Calculated properties

Task: estimate the HSE06 result for Sr2Hf2Ta2O11 in P21/c.
Answer: calculated bandgap energy 5.25 eV